Calculated properties

ordered Rb0.5Na0.5O2 (P-1, no. 2)
functional: r²SCAN
effective density of valence states at 300 K: 1.1e+21 per cm³
distance to the next valence band of its spin: 0.01 eV
distance to the valence top of the other spin: 0.49 eV